First-principles data

| crystal | case | theory | remark | result |
|---|---|---|---|---|
| aminated monoclinic HfO2(001) with 3.8 bridging NH2 and 3.8 bridging OH per nm² | band of the bend of OH bonded to two Hf and Mo (the lower in wavenumber of 2 such; 2 modes per cell) at the reacting site after the step N-H* + MoO2Cl2 → N-MoO2Cl* + HCl, in-plane cell area of 1.1 nm² | rev-vdW-DF2 | such values missed their lab check in r2SCAN+rVV10; the product may have lower forms; less sure, as it couples to atoms that were held | harmonic wavenumber (intensity-weighted mean) 581 cm-1 |
| amorphous SiO2 surface model (OH coverage = 4.1 nm⁻²) | band of the bend of OH bonded to Si (mixed with the Si-O stretch of OH bonded to Si; the lower in wavenumber of 2 such; one mode per cell) at the reacting site before the step O-SiHCl2* + H2O → O-SiHCl(OH)* + HCl (earlier: SiHCl3 binds at O-H and loses Cl as HCl), in-plane cell area of 1.5 nm² | rev-vdW-DF2 | such values missed their lab check in r2SCAN+rVV10; one small patch, and a learned potential made the glass | harmonic wavenumber 974 cm-1 |
| amorphous InGaZnO4 surface model (OH coverage = 6.9 nm⁻²) | band of the In-O stretch of OH bonded to Ga and In (mixed with the skeletal bend at OH bonded to Ga and In; skeletal bend at Mo bonded to Cl and four O; one mode per cell) at the reacting site before the step O-MoO2Cl* + H2O → O-MoO2(OH)* + HCl (earlier: MoO2Cl2 binds at O-H and loses Cl as HCl), in-plane cell area of 1.2 nm² | rev-vdW-DF2 | such values missed their lab check in r2SCAN+rVV10; one small patch, and a learned potential made the glass; less sure, as it couples to atoms that were held | harmonic wavenumber 395 cm-1 |
| otherwise hydrogen-terminated Si(110) surface | band of the umbrella of CH3 bonded to Ga (2 modes per cell) at the reacting site after the step Ga(CH3)3(g) → Ga(CH3)2* + CH3* (at two bonded surface atoms (bare Si and bare Si)), in-plane cell area of 1.3 nm² | DFT (PBEsol) | the product may have lower forms | harmonic wavenumber (intensity-weighted mean) 1150 cm-1 |
| adsorbate-free Ru(0001) | band of the symmetric Ta-Cl stretch of Cl bonded to Ru and Ta (mixed with the Ru-Cl stretch of Cl bonded to Ru and Ta; one mode per cell) at the reacting site after the step TaCl5 → TaCl4* + Cl*, in-plane cell area of 1.0 nm² | r2SCAN+rVV10 | such values missed their lab check in r2SCAN+rVV10; the product may have lower forms | harmonic wavenumber 302 cm-1 |
| β-Si3N4(0001) with 6.0 NH2 and 6.0 NH per nm² | band of the symmetric Si-N stretch of N bonded to Hf and two Si (mixed with the Si-N stretch of NH bonded to Hf and Si; one mode per cell) at the reacting site after the step N-H* + N-Hf(NH2)3* → (N)2Hf(NH2)2* + NH3 (earlier: HfCl4 binds at N-H and loses Cl as HCl, then NH3 replaces the grafted group's Cl with NH2, releasing HCl (three times)), 1.5 nm² cell | r2SCAN+rVV10 | such values missed their lab check in r2SCAN+rVV10; the product may have lower forms | harmonic wavenumber 825 cm-1 |
| GaN (gallium nitride) | Mn at the Ga position neighboring interstitial N, charge -1, Cs symmetry, local vibrational mode: the 2nd highest of 3 | PBEsol at r2SCAN's lattice | may lie within the host's longitudinal optical band | harmonic wavenumber 760 cm-1 |
| AlN (aluminum nitride) | B at the Al position neighboring Y at the Al position, charge -1, Cs symmetry, local vibrational mode: the highest of 3, mainly a stretch of N-B | r2SCAN meta-GGA | - | harmonic wavenumber 959 cm-1; harmonic wavenumber (¹⁰B in place of ¹¹B at the defect's B) 987 cm-1; harmonic wavenumber (¹⁵N in place of ¹⁴N at an N 1.52 Å from the defect's B) 952 cm-1 |
| ZnO (zinc oxide) | Al at the Zn position neighboring Li at the Zn position, charge 0, Cs symmetry, local vibrational mode: the highest of 10, mainly a stretch of O-Al | HSE06 at r2SCAN's lattice | its lab check passed, but had no case like this | harmonic wavenumber 744 cm-1 |
| H-passivated 4H-SiC(0001) with one H per top-layer Si atom | loss peak (mostly the Si-H stretch of SiH bonded to three C) in the infrared difference spectrum (after less before, reacting groups only, field normal to the surface, 20 cm-1 line width) of the step Si-H* + Hf(NMe2)4 → Si-Hf(NMe2)3* + HNMe2, in-plane cell area of 1.0 nm² | r2SCAN+rVV10 | the product may have lower forms | harmonic wavenumber 2186 cm-1 |
| adsorbate-free Mo(110) | band of the antisymmetric C-H stretch of CH3 bonded to three Mo (the lower in wavenumber of 2 such; one mode per cell) at the reacting site before the step Me* + H* → CH4 (earlier: CH4 dissociates at a bond to H), in-plane cell area of 1.1 nm² | rev-vdW-DF2 | such values missed their lab check in r2SCAN+rVV10 | harmonic wavenumber 2703 cm-1 |